Simulation summary

An O atom (bonded to 1 In and 2 Ga; to 2 In and 2 Ga without the defect; 1.82 Å from the defect) at an O vacancy (charge +2; the missing O was bonded to 1 In and 2 Ga; nearest metals Ga at 2.1 Å, In at 2.1 Å, Ga at 2.2 Å, Ga at 2.6 Å and Ga at 3.4 Å) in amorphous In-Ga oxide (In:Ga = 1:2) was studied in HSE06 on r²SCAN geometries (remark: such values missed their lab check; a learned potential made the glass), where its quadrupole coupling C_Q of ¹⁷O equals 4.60 MHz.
Within PBEsol ΔSCF on r²SCAN+rVV10 geometries, an O atom (bonded to C, and to Hf of the surface) of intact adsorbed HCOOH on hydroxyl-terminated monoclinic HfO2 (-111) (terminal OH: 2.3 nm⁻², bridging OH: 2.3 nm⁻², H2O: 2.3 nm⁻²) (adsorbate coverage of 0.76 per nm²) (remark: its lab check passed, but had no case like this; at best metastable, as a reacted form is lower) is found to have a core-level O 1s binding energy (from the vacuum level of the adsorbate-free surface, calibrated to one measured line) of 537.39 eV and a core-level O 1s binding-energy shift (relative to the substrate's own line) of 2.51 eV.
Rh on In's site in bixbyite In2O3 (Ia-3) (charge +1, spin 1/2, on the In site with 6 O at a mean 2.18 Å, about Ci symmetry, nucleus: Rh with 6 O at 1.99 to 2.05 Å, part of the defect and with the most spin) was studied in r²SCAN on HSE06 geometries, where its net spin on the atom (in its Voronoi cell) equals 0.686 electrons.
the decomposition of surface-bound MoO2I2 to surface-bound MoO2I and I on Mo(110) with 3.6 coadsorbed C2H5 per nm² (surface cell area 1.12 nm²) was studied in optB88-vdW//rev-vdW-DF2 (remark: the same calculation in rev-vdW-DF2 missed its lab check on clean surfaces' barriers; the layer rearranges into a higher form than its reference, and a lower one may exist; no saddle, as the path falls straight to the products), where its energy of the proposed path's top above the adsorbed reactant equals 0.06 eV and its energy of the proposed path's top relative to the gas-phase reactant equals -5.20 eV.
An O atom (neighbours Zn at 1.90 Å (which has 4 O), Zn at 2.02 Å (4 O), Zn at 2.04 Å (4 O), In at 2.07 Å (5 O); 2.38 Å from the defect) at an O vacancy (charge +2; the missing O was bonded to 2 In and 2 Zn; nearest metals Zn at 2.3 Å, Zn at 2.4 Å, In at 2.5 Å, In at 2.6 Å and Zn at 2.9 Å) in amorphous In-Zn mixed oxide with a molar In-to-Zn ratio of 1:3 (broadening = 1 eV, energy calibrated to expt. ZnO peak) was studied in r²SCAN with half a core hole (remark: such values missed their lab check; a learned potential made the glass), where its onset of the O K-edge absorption (where the cross-section reaches 0.25 Mb) equals 531.68 eV, its centroid of the O K-edge absorption (over 528 to 548 eV) equals 538.92 eV, its peak energy of the O K-edge absorption (1st of 2 peaks) equals 534.1 eV and its peak energy of the O K-edge absorption (2nd of 2 peaks) equals 538.0 eV.
Within r²SCAN+rVV10, the etch step (*Ge)(*Si)(*SiCl)GeCl + Cl(g) → (*Si)(*SiCl)GeCl2 + *Ge• (Cl• breaking the Ge-Ge back bond) on Si0.5Ge0.5(100) (2×1) reconstruction with one Cl on each atom of the dimers (at a site where one Ge atom starts bonded to Cl at 2.16, Si at 2.41, Si at 2.47, Ge at 2.44 Å, 1.22 nm² cell) (remark: its electronic state is in doubt; one random arrangement of the alloy; other bonds change too; without the halogen atom's spin-orbit coupling) is found to have a zero-point correction to the reaction energy (from the separated reactants to the product) of 0.02 eV.
the reaction Cu(P(CH3)3)(Cp)* → Cu(Cp)* + P(CH3)3* on Al-terminated θ-CuAl2(001) precovered with 2.7 CH3CH(CH2)CH3 per nm² (surface cell area 1.83 nm²) was studied in harmonic transition-state theory on RPBE//rev-vdW-DF2 (remark: the surface itself rearranges; a bond is so stretched that an adsorbate may be little more than its pieces; the layer rearranges into a higher form than its reference, and a lower one may exist; the search may have missed a lower arrangement of the layer; may be too fast, as any rise to the separated fragments isn't counted; the reactant is unbound in this method, so this means little), where its log10 of the forward rate constant in s⁻¹ (200 °C) equals 8.0, its log10 of the forward rate constant in s⁻¹ (300 °C) equals 8.8 and its log10 of the forward rate constant in s⁻¹ (400 °C) equals 9.4.
Within r²SCAN on HSE06 geometries, an interstitial rhodium atom (Rh_{i}) in 4H-carborundum (4H polytype, charge 0, spin 1/2, about C1 symmetry, nucleus: Si with 3 C at 1.84 to 1.99 Å and 1 Rh at 2.14 Å, 2.66 Å from the atom with the most spin) (remark: the isotropic part lacks core polarization) is found to have an isotropic ²⁹Si hyperfine coupling a of -31.7 MHz and an axial ²⁹Si hyperfine coupling b (A∥ = a + 2b) of -4.89 MHz.
The etch step (*Ge)3GeF + H(g) → (*Ge)2GeHF + *Ge• (H• breaking the Ge-Ge back bond) on Ge(111) surface with each topmost Ge atom bonded to one F atom (1.25 nm² surface cell) was studied in r²SCAN+rVV10 (remark: this method missed its lab check on barriers; for an etchant aimed at that atom, though a free one may go elsewhere; no saddle was found; semilocal DFT tends to lower or remove radicals' barriers), where its activation barrier (from the start of the path) equals 0.00 eV.
Within HSE06 on r²SCAN geometries, a Zn atom (bonded to 4 O; to 5 O without the defect; 2.87 Å from the defect) at interstitial H (charge -1; as H on metal; nearest metals Zn at 1.6 Å, Zn at 1.7 Å, Zn at 2.9 Å, Zn at 3.1 Å and Ga at 3.2 Å) in amorphous Ga-Zn oxide (Ga:Zn = 1:2) (remark: such values missed their lab check; a learned potential made the glass; usually not the lowest form at this charge) is found to have a quadrupole coupling C_Q of ⁶⁷Zn of 9.8 MHz.
Within DD-r²SCAN, Ge on P's site in zinc-blende InP (F-43m) (net spin 1 μB at charge 0 and 0 μB at charge -1) is found to have a mass-weighted displacement ΔQ between the charge states (0/-1) of 2.21 amu^½ Å and a largest displacement of an atom between the charge states (0/-1) of 0.09 Å.
A vanadium-on-titanium substitution in rutile (titanium(IV) oxide) (charge +1, atom: O with 1 V at 1.76 Å and 2 Ti at 2.08 to 2.13 Å, 1.8 Å from the defect) was studied in r2SCAN, where its Bader charge of O (ground state) equals -1.05 e and its change in the Bader charge of O (from the perfect crystal) equals 0.12 e.
the reaction H2O* → OH* + H* on Ir(111) precovered with 3.1 acac per nm² (1.61 nm² cell, acac: acetylacetonate) was studied in optB88-vdW//rev-vdW-DF2 (remark: the same calculation in rev-vdW-DF2 missed its lab check on clean surfaces' barriers; the layer has a lower arrangement that the search missed; the barrier may be too high, as the path starts above the reactants' lowest state; counts from the reactant's rearranged layer; the top may be too high, as its layer is in a higher form than the reactant's; the search may have missed a lower arrangement of the layer; the clean surface's cell may differ in width), where its energy of the transition state less that on the clean surface, both relative to the gas equals -0.32 eV.
Within rev-vdW-DF2, the band of the symmetric N-H stretch of weakly hydrogen-bonded NH2 bonded to Si (one mode per cell) at the reacting site after the step N-H* + HfCl4 → N-HfCl3* + HCl on β-Si3N4(10-10) covered with NH2 (4.5 nm⁻²) and NH (4.5 nm⁻²) (cell area 1.3 nm²) (remark: the product may have lower forms) is found to have a mean length of the stretching bonds of 1.028 Å.
Within LDA on r²SCAN+rVV10 geometries, a free-standing (001) slab of polar orthorhombic (Pca21) Hf0.5Zr0.5O2 with 4 cation layers (polar c axis, layer-by-layer Hf/Zr ordering, 2 adsorbed H2O per face per 26 Å² surface unit cell) (remark: not checked against measurements; includes the effect of the field from its faces' net charge; it may have no barrier to the lower form; only metastable) is found to have an excess energy per surface area (mean of both faces, relative to the crystal and free H2O at 0 K) of -0.367 J/m² and an energy relative to the bulk monoclinic (P21/c) phase and free H2O at 0 K of -107.4 meV per cation.
Ga–Sb oxidation by Br2(aq) in GaSb modeled as the Ga(OH)2(H2O)-SbH2 cluster (stepwise oxidation mechanism, 3 additional explicit waters, etchant concentration 1 mol/L) was studied in LC-ωPBE-D3(BJ)/SMD//B3LYP-D4 (remark: this method missed its lab check; in ωB97M-V/SMD it lies below a neighboring minimum, so is no barrier from that side; includes the metal's uptake of water; the metal may hold too few waters), where its Gibbs energy of the third transition state relative to the separated reactants (Ga-Sb breaks, 25 °C) equals -213.1 kJ/mol.
A magnesium-on-carbon substitution (MgC) in silicon carbodiimide nitride (Aea2, no. 41) (for atomic reservoirs at Δμ(Mg) = -3.01 eV and Δμ(C) = 0 eV, zero being the pure element) was studied in r²SCAN with HSE06 band edges (remark: the host itself is unstable; the chemical potentials are unsure; not converged with the cell's size; not checked against measurements), where its formation energy with Fermi level at valence band top (charge +2) equals 1.80 eV, its formation energy with Fermi level at valence band top (charge +1) equals 3.92 eV, its formation energy with Fermi level at valence band top (charge -1) equals 8.86 eV and its formation energy with Fermi level at valence band top (charge -2) equals 12.36 eV.
Within RPBE-D3(0) on r²SCAN+rVV10 geometries, one S atom on free-standing monolayer H-phase WSe2 with the closest cross-face pair of Se vacancies (at the transition state for permeation) (remark: bonds of the sheet break open) is found to have a net spin moment of 2 μB.
Within r²SCAN+rVV10, a cluster of 5 indium atoms on the bare (001) face of C54 TiSi2 (adsorbed without reacting with the surface) (remark: this method missed its lab check; the thin slab distorts; the surface is metastable, as it has a lower form) is found to have an energy of the heaped or upright form less the flat-lying form of 0.33 eV.
Within PBEsol, amorphous Ru36Ta54C10 (melt-quenched) (remark: a learned potential made the glass) is found to have a density of states at the Fermi level of 0.71 states/(eV atom).
NH2O⁻-induced splitting of SiH(GeH3)(OH)-GeH3 (SiGe model cluster) at its Si–Ge bond under aqueous conditions (3 extra explicit H2O, [etchant] = 1 M, associative pathway) was studied in ωB97M-V/SMD//B3LYP-D4 (remark: this method missed its lab check), where its Gibbs energy of the product complex relative to the separated reactants (25 °C) equals -93.7 kJ/mol.
A boron-on-phosphorus substitution (BP) in zinc-blende aluminum monophosphide (F-43m, no. 216) was studied in r²SCAN with HSE06 band edges, where its transition level above valence band (+1/0) equals 0.12 eV and its transition level below conduction band (+1/0) equals 2.16 eV.
interstitial H in non-crystalline SnO2 (S3 (156-atom structural model)) was studied in DD-PBE0 (remark: a learned potential made the glass; the activation energy is too high, to judge by measurements on In-Ga-Zn oxides), where its long-range migration barrier from the deepest site (charge +1) equals 1.21 eV.
Within HSE06, N on O's site next to interstitial H in cubic Sc2O3 (Ia-3) (in its lowest form at each charge) (remark: the pair may not be bound; not checked against measurements) is found to have a lowest principal value of the elastic dipole (positive if it expands the crystal) (charge -2, Fermi level at the valence band top) of 6.3 eV, a middle principal value of the elastic dipole (positive if it expands the crystal) (charge -2, Fermi level at the valence band top) of 9.1 eV and a highest principal value of the elastic dipole (positive if it expands the crystal) (charge -2, Fermi level at the valence band top) of 10.5 eV.